First-principles data

crystal & space group & case & theory & remark & result \\
\hline
unsupported 6-cation-layer (111) slab cleaved from ferroelectric o-ZrO$_{2}$ (Pca21) & - & polar axis [001], 1×2 slab with 2 OH⁻ added to the positively poled face and 2 H⁺ to the negatively poled face, 2 Zr replaced by La and 1 O removed per 92 Å² cell, La in the outermost cation layer of the negatively poled face & r²SCAN on r²SCAN+rVV10 geometries & not checked against measurements; includes a lasting rearrangement of the host & dopant solution energy (source: hexagonal La$_{2}$O$_{3}$, sink: monoclinic ZrO$_{2}$) -0.986 eV per La \\
diamond-cubic Ge & Fd-3m & Al on Ge's site next to S on Ge's site, net spin 0 μB at charge +1 and 1 μB at charge 0 & DFT-r2SCAN & depends on the cell's size; such values missed their lab check & free-to-bound emission linewidth at 0 K (electron capture in charge state +1) 0.04 eV; luminescence band width at 0 K for capture of a hole by the defect with charge 0 0.05 eV \\
first transition state in the aqueous cleavage of the Si-O bond of SiF-O at a bridgehead of the cage Si(OSiH2O)3SiH (a cluster model of SiO2) by HF with H3O⁺ & - & 3 further explicit waters, etchant at 1 mol/L, its parts already together, associative path; at this point: Si-F forms and H transfer & ωB97M-V/SMD//B3LYP-D4 & - & Wiberg bond index (WBI) for the Si-O bond to the departing group 0.70; central Si atomic charge (IAO) 1.96 e; leaving-oxygen IAO charge -1.01 e; Wiberg bond index of the forming Si–F bond 0.23 \\
gas-phase oxidative addition TaHCp2 + Si2H6 → TaH(SiH3)2Cp2 & - & - & transition-state theory with Eckart tunneling on ωB97M-V//ωB97X-D3(BJ) & this method missed its lab check on rates; spin-contaminated; needs a change of spin, so may be far slower; may be far slower at low pressure; strong spin-orbit coupling is left out & log10 k (k in cm³ molecule⁻¹ s⁻¹, 100 °C, singlet path, high-pressure limit) -19.8; log10 k (k in cm³ molecule⁻¹ s⁻¹, 200 °C, singlet path, high-pressure limit) -18.8; log10 k (k in cm³ molecule⁻¹ s⁻¹, 300 °C, singlet path, high-pressure limit) -18.1; log10 k (k in cm³ molecule⁻¹ s⁻¹, 400 °C, singlet path, high-pressure limit) -17.6 \\
reaction RhCp(CO)* → Rh(Cp)* + CO* on Rh(100) & - & - & harmonic transition-state theory on r²SCAN+rVV10//rev-vdW-DF2 & the same calculation in rev-vdW-DF2 missed its lab check on barriers; a ligand is bound by another atom than usual; an adsorbate's ring lies on the surface, and has nearly left its metal & log10(k$_{1}$/s⁻¹), forward step, T = 200 °C 11.4; log10(k$_{1}$/s⁻¹), forward step, T = 300 °C 11.7; log10(k$_{1}$/s⁻¹), forward step, T = 400 °C 11.9 \\
ordered Mg$_{0.5}$Zn$_{0.5}$O & Pmc2$_{1}$ & Bi on the Mg site (Bi$_{\mathrm{Mg}}$), alloy with ordered site occupancies & DFT-r2SCAN & this charge state isn't settled & Q$_{Bader}$(Bi), q = +2 2.04 e \\
bilayer of GaSe-type Ga2SeTe (Se-Ga-Ga-Te from the bottom) on ZrSe2 in AbC BaaB stacking & - & stacking notation starts at the bottom, capitals mark anions, common in-plane lattice imposed on the layers & rev-vdW-DF2 & not checked against measurements; rough, as the gap is nearly or fully closed & potential step ΔV (upper minus lower vacuum) 360.8 mV; interlayer shear phonon frequency with the layers treated as rigid 11.8 cm-1; LB mode frequency (rigid-layer approximation) 26.8 cm-1 \\
zinc-blende GaAs & - & Ta on the Ga site (Ta$_{\mathrm{Ga}}$), charge 0, spin 1, about Td symmetry, nucleus: Ga with 4 As at 2.45 Å, 8.03 Å from the atom with the most spin, mean of 12 alike & DD-PBE0 on HSE06 geometries & - & Voronoi atomic spin population ρ 0.002 electrons \\
H$_{2}$O on Si-precovered (15.6 nm⁻²), Si-terminated NiSi$_{2}$(111) & - & supercell area of 1.15 nm² & RPBE//rev-vdW-DF2 & the same calculation in rev-vdW-DF2 missed its lab check on clean surfaces; it binds differently on the clean surface & change in adsorbate binding energy from the clean surface (positive = weakened, negative = strengthened) 0.00 eV \\
extra cobalt atom in a bond-switched, ordinary-density glassy SiO$_{2}$ model & - & averaged over the lowest-energy site in each cell & HSE06 on r²SCAN geometries & not checked against measurements; the glass is a bond-switching model & E(2+/+) - E$_{VBM}$ 2.90 eV; E(+/0) - E$_{VBM}$ 5.28 eV; E(0/-) - E$_{VBM}$ 5.51 eV \\
(0001) surface of cobalt with one adatom & - & reaction Co(HCOO)* + HCOOH(g) → Co(HCOO)2* + 0.5 H2(g) at the added Co atom (originally bonded to 3 Co), 1.31 nm² supercell & rev-vdW-DF2//r²SCAN+rVV10 & not checked against measurements; a state may be metastable & reaction energy for uptake of the ligand -1.02 eV \\
amorphous indium gallium zinc oxide with an atomic ratio of In:Ga:Zn = 5:1:3 & - & In atom (bonded to 5 O at 2.07 to 2.29 Å) (the lower in coupling of 2 such), no defects, quench #6 & LAK on r²SCAN geometries & such values missed their lab check, which had only other elements; a learned potential made the glass & ¹¹⁵In quadrupolar coupling constant C_Q -200 MHz \\